Computed values

FePd5Se [P4/mmm, #123] / HSE06 / calculated band gap 0.00 eV
Ra2IBrF2 [P4mm, #99] / r2SCAN+rVV10 / energy above hull 11 meV/atom / cohesive energy 4.62 eV/atom / density 6.65 g/cm³ / formation energy with spin-orbit coupling -3.269 eV/atom
NaV6O11 [Cmc2_1, #36] / r2SCAN+U / energy above hull 27 meV/atom / density 4.44 g/cm³
Ca2CdO3 [Immm, #71] / r2SCAN with spin–orbit coupling / valence spin splitting 0.00 meV / valence spin splitting coefficient α 0.00 eV Å / conduction spin splitting 0.00 meV / conduction spin splitting coefficient α 0.00 eV Å
Nb6InSi [Pm-3, #200] / r2SCAN / wavelength (dip in reflectance) 480 nm / reflectance (dip in reflectance) 52 %
DyZnIn [P63/mmc] / r2SCAN / electrons per atom (filled shells, Dy 5d) 2.3 / band centre from the Fermi level (filled shells, Dy 5d) -1.99 eV / electrons per atom (filled shells, Zn 3d) 9.9 / band centre from the Fermi level (filled shells, Zn 3d) -7.42 eV / electrons per atom (filled shells, In 5s) 1.3 / band centre from the Fermi level (filled shells, In 5s) -6.03 eV
LaZn2GaGe [P4/nmm, #129] / r2SCAN / electrons per atom (filled shells, Ga 4s) 1.3 / band centre from the Fermi level (filled shells, Ga 4s) -6.61 eV / electrons per atom (filled shells, Ga 4p) 2.6 / band centre from the Fermi level (filled shells, Ga 4p) -3.23 eV / electrons per atom (filled shells, Ge 4s) 1.5 / band centre from the Fermi level (filled shells, Ge 4s) -9.24 eV
VRh6Pt [P4/mmm, #123] / r2SCAN / unscreened plasma energy of free electrons 6.04 eV / least unscreened plasma energy over polarisations 5.89 eV / lowest plasmon 9.16 eV / plasmonic quality −ε1/ε2 at 633 nm 0.74 / sunlight absorbed by an opaque piece 21 % / daylight through a 10 nm film 9 %
CsRbMoO4 [P2_1/m, #11] / r2SCAN / mean Bader basin volume (Cs) 35.4 Å³ / mean Bader basin volume (Rb) 26.0 Å³ / mean Bader basin volume (Mo) 11.4 Å³ / mean Bader basin volume (O) 19.4 Å³
Pd12Pt5Ag [C2/m, #12] / r2SCAN / states at the Fermi level 1.26 per eV per atom
Cs2Mn2Cl7 [Cmmm, #65] / r2SCAN+U+rVV10 / field gradient Vzz (Cs) -0.50 ×10²¹ V/m² / field gradient's asymmetry (Cs) 0.80 / quadrupole coupling size (Cs) 0.042 MHz / highest NQR line (Cs) 0.008 MHz / field gradient Vzz (Mn) -5.60 ×10²¹ V/m² / field gradient's asymmetry (Mn) 0.20
TaVO4 [Cmmm, #65] / r2SCAN+U / magnetic moment 0.00 μB/atom
Na4Mn3TiSe8 [R-3m, #166] / HSE06 / calculated band gap 0.00 eV
Ba2PdCu3Ge4 [P-4m2] / r2SCAN / bulk modulus 62 GPa
SrCo2Ga2 [Fddd, #70] / r2SCAN (remark: With all its spins parallel, the crystal lies 43 meV per spin above this order in r2SCAN, which is far less than in the model. So its spins don't follow the model, and none of these values can be relied on) / Curie Weiss temperature -363 K
ordered MoAs0.5P1.5 [Cm, #8] / r2SCAN / interband ε2 (3 eV) 19 / interband ε2 (5 eV) 18